First-principles data

According to r²SCAN, CaLaCu<sub>4</sub>Si<sub>2</sub> (P-6m2, #187) has a calculated band gap of 0.00 eV.